DFT results

Q: What does rev-vdW-DF2//r²SCAN+rVV10 give for the reaction O-Co(iPr-amd)* + HCOOH → O-Co(O2CH)* + HiPr-amd (co-reactant's ligand exchange; following O-H* + Co(iPr-amd)2 → O-Co(iPr-amd)* + HiPr-amd; the grafted Co is bonded to one O and one OH of the surface; iPr-amd = N,N'-diisopropylacetamidinato) on α-cristobalite SiO2(101) with 4.9 single silanols per nm² (1.63 nm² cell) (remark: not checked against measurements; the reference surface isn't in its lowest form; the reference surface relaxed to a lower form)?
A: The ΔE_ads before reaction (negative if bound) is -0.68 eV, the reaction energy from separated reactants to separated products is 0.34 eV, the energy change from the separated reactants to the separated products, at the energetically preferred site found is 0.09 eV, the pre-desorption reaction energy, from separated reactants to adsorbed products is -1.31 eV and the energy of desorption of the gaseous product is 1.64 eV.

Q: What does ωB97M-V//ωB97X-D3(BJ) give for an intermediate of the gas-phase protolysis Pt(CH3)2(cod) + PH3 → Pt(CH3)(PH2)(cod) + CH4 (singlet, whose only reacting bonds are the old Pt-C and the new Pt-P; cod: 1,5-cyclooctadiene) (remark: not checked against measurements)?
A: The H(298 K) − ΣH(free reactants, 298 K) is 45.9 kJ/mol.

Task: estimate the harmonic transition-state theory on rev-vdW-DF2 result for the reaction Ru(CH3)Cp(CO)2* → Ru(cyclo[CCHCHCHCH])(CH3)(CO)2* + H* on Ru(0001) (remark: this method missed its lab check on barriers; a ligand is bound by another atom than usual; an adsorbate's ring lies on the surface, and has nearly left its metal; it probably has a faster way to split).
Answer: log10 k_b (s⁻¹ per site, unit coverages) at 300 °C -2.7

Q: What does PBEsol (partly with r²SCAN force constants) + T-matrix and Boltzmann transport give for Ca(In) in bixbyite In2O3 (Ia-3, #206) (In site with C2 symmetry, charge state +1, free-carrier scattering neglected, defect concentration 1 × 10²⁰ cm⁻³) (remark: the same calculation in r2SCAN missed its lab check on dopants that give free carriers)?
A: The mean inverse phonon lifetime at 0.5 THz from the defect mass difference alone is 0.0071 ns⁻¹, the mean inverse phonon lifetime at 1 THz from the defect mass difference alone is 0.11 ns⁻¹, the mean inverse phonon lifetime at 1.5 THz from the defect mass difference alone is 0.52 ns⁻¹, the mean inverse phonon lifetime at 2 THz from the defect mass difference alone is 1.6 ns⁻¹, the mean inverse phonon lifetime at 3 THz from the defect mass difference alone is 7.7 ns⁻¹ and the mean inverse phonon lifetime at 4 THz from the defect mass difference alone is 28 ns⁻¹.

Q: What does PBEsol on HSE06 geometries give for the Al(Hf)–Al(Hf) pair in HfO4Zr (Pc, #7) (polar orthorhombic phase, Hf and Zr in alternate (001) planes, charge -1, spin 1/2, about C1 symmetry, nucleus: Zr with 7 O at 2.03 to 2.33 Å, 2.22 Å from the atom with the most spin) (remark: this charge is never the stable one)?
A: The quadrupolar coupling constant of ⁹¹Zr is -32.1 MHz and the site spin magnetisation (Voronoi-cell integration) is -0.006 electrons.

Task: estimate the r2SCAN result for interphase-boundary diffusion of Ti along coincidence-matched Rh(111)/Ta-terminated WC-prototype TaN(0001) (16:13 heterointerface supercell, azimuthal angle 13.9°, misfit strain of 1.5% and 1.5% accommodated in TaN) (remark: this method missed its lab check; an idealized interface).
Answer: ΔE for moving the solute from its most stable bulk Rh site to the segregation site (negative = downhill) 0.19 eV

Q: What does detailed balance with unit sticking on rev-vdW-DF2 give for SiCl3F on (131)-oriented C54 TiSi2 with a mixed Si/Ti terminating layer (crystal axes chosen so that a < b < c) (remark: this method missed its lab check on binding energies)?
A: The log₁₀ of the desorption rate coefficient in s⁻¹ at 200 °C is 9.0, the log₁₀ of the desorption rate coefficient in s⁻¹ at 300 °C is 10.2 and the log₁₀ of the desorption rate coefficient in s⁻¹ at 400 °C is 11.0.

Task: estimate the r²SCAN molecular dynamics result for one impact of a neutral 25 eV Ar atom on β-Si3N4(0001) with 6.0 NH2 and 6.0 NH groups per nm², Cl-substituted at 4.0 NH2 sites per nm² (along the normal, aimed 0.1 Å from the highest Si atom, closest distance of the line 0.53 Å to H 0.8 Å above the top and 0.93 Å to N at the top, with the slab at 0 K, depths taken from the host's highest atom, positive beneath, negative above) (remark: one trajectory, not a mean).
Answer: instantaneous separation r between the projectile and its nearest neighbour at 1.2 fs 2.97 angstrom, instantaneous separation r between the projectile and its nearest neighbour at 7.1 fs 2.33 angstrom, instantaneous separation r between the projectile and its nearest neighbour at 13 fs 1.75 angstrom, instantaneous separation r between the projectile and its nearest neighbour at 18.9 fs 1.49 angstrom, instantaneous separation r between the projectile and its nearest neighbour at 24.8 fs 1.92 angstrom and instantaneous separation r between the projectile and its nearest neighbour at 26.3 fs 1.89 angstrom

Q: What does r²SCAN+rVV10 give for the etch step *TiBr2 + HBr(g) → *TiBr2-Br + H (on 1 O), where Br is shared with Ti (HBr splitting its H-Br bond; once the site has reacted with 2 HBr) on clean anatase TiO2(001) (A = 1.28 nm² per surface cell) (remark: the reference surface relaxed to a lower form; the surface is metastable, as it has a lower form)?
A: The Bader charge of the reacting O atom at the transition state is -1.23 e, the Bader charge of the reacting Ti atom at the transition state is 2.19 e, the Bader charge of the reacting Br atom at the transition state is -0.45 e and the Bader charge of the reacting H atom at the transition state is 0.39 e.

Task: estimate the HSE06 result for S on N's site next to a vacancy of B in BN (F-43m) (charge -1, spin 1/2, about C3v symmetry, nucleus: B with 3 N at 1.54 to 1.57 Å and 1 S at 1.84 Å, 1.84 Å from the atom with the most spin, mean of 3 alike).
Answer: ¹¹B quadrupolar coupling constant C_Q -0.34 MHz, EFG asymmetry parameter η 0.24, site spin magnetisation (Voronoi-cell integration) 0.014 electrons and integrated p spin density inside the atomic PAW sphere 0.001 electrons

Task: estimate the r²SCAN+rVV10 on rescaled r²SCAN geometries result for interstitial B in Nb (Im-3m) (under 1 bar each of B2H6 and H2, if no compound forms) (remark: the same calculation in r2SCAN missed its lab check on heats of solution; beyond the dilute limit, so only a formal value).
Answer: log₁₀ solubility of B (B/host atomic ratio) at 100 °C 8.3, log₁₀ solubility of B (B/host atomic ratio) at 400 °C 7.1 and log₁₀ solubility of B (B/host atomic ratio) at 800 °C 6.7

Task: estimate the harmonic transition-state theory on RPBE//rev-vdW-DF2 result for the reaction IrCp(CO)2* + O* → IrCp(CO)* + CO2* on Ir(100) (remark: an adsorbate's ring lies on the surface, and has nearly left its metal; the saddle is only one stage's, and another may be higher; DFT didn't follow the whole path).
Answer: log₁₀(k_1/s⁻¹), forward step, per site with θ = 1 for each adsorbed reactant, T = 200 °C -7.8, log₁₀(k_1/s⁻¹), forward step, per site with θ = 1 for each adsorbed reactant, T = 300 °C -4.1, log₁₀(k_1/s⁻¹), forward step, per site with θ = 1 for each adsorbed reactant, T = 400 °C -1.6 and log10 k_b (s⁻¹ per site, unit coverages) at 300 °C 2.3